{"formula": "In-Ga-Zn oxide (amorphous, 3:2:1 metal atomic ratio)", "case": "O atom (neighbours Ga at 2.09 Å (which has 5 O), In at 2.12 Å (5 O), In at 2.13 Å (6 O), In at 2.24 Å (6 O)), defect-free, quenched sample 4, 1 eV broadening, energy scale calibrated to ZnO's measured peak", "xc": "r²SCAN with a full core hole", "remark": "not checked against measurements; a learned potential made the glass", "O K-edge σ_abs at peak 1 of 2 [Mb]": 1.22, "O K-edge XANES peak height (absolute cross section, 2nd of 2 peaks) [Mb]": 1.01}
{"formula": "a-Ga-Zn-O (cation ratio Ga:Zn = 2:1)", "case": "O atom (neighbours Ga at 1.81 Å (which has 4 O), Ga at 1.85 Å (4 O), Zn at 2.00 Å (4 O)), defect-free, quenched sample 7, 1 eV broadening, energy scale calibrated to ZnO's measured peak", "xc": "r²SCAN with a full core hole", "remark": "not checked against measurements; a learned potential made the glass", "O K-edge σ_abs at peak 1 of 2 [Mb]": 1.13, "O K-edge XANES peak height (absolute cross section, 2nd of 2 peaks) [Mb]": 0.36}
{"formula": "In-Ga-Zn oxide (amorphous, 3:1:2 metal atomic ratio)", "case": "O atom (neighbours Zn at 1.94 Å (which has 4 O), In at 2.16 Å (6 O), In at 2.33 Å (6 O), In at 2.34 Å (5 O)), defect-free, quenched sample 7, 1 eV broadening, energy scale calibrated to ZnO's measured peak", "xc": "r²SCAN with a full core hole", "remark": "not checked against measurements; a learned potential made the glass", "O K-edge σ_abs at peak 1 of 2 [Mb]": 0.97, "O K-edge XANES peak height (absolute cross section, 2nd of 2 peaks) [Mb]": 0.89}
{"formula": "a-In-Ga-O (cation ratio In:Ga = 1:2)", "case": "O atom (neighbours Ga at 1.81 Å (which has 4 O), Ga at 1.95 Å (5 O), In at 2.22 Å (6 O); 2.66 Å from the defect) at an O vacancy (charge 0; the missing O was bonded to 1 In and 3 Ga; nearest metals Ga at 1.6 Å, Ga at 1.7 Å, Ga at 2.3 Å, In at 2.7 Å and Ga at 3.2 Å), 1 eV broadening, energy scale calibrated to ZnO's measured peak", "xc": "r²SCAN with half a core hole", "remark": "not checked against measurements; a learned potential made the glass", "O K-edge σ_abs at peak 1 of 4 [Mb]": 0.88, "O K-edge XANES peak height (absolute cross section, 2nd of 4 peaks) [Mb]": 1.05, "maximum cross-section of the 3rd of 4 peaks in the O K-edge absorption spectrum [Mb]": 0.89, "σ_abs at the 4th of 4 O K-edge maxima [Mb]": 0.48}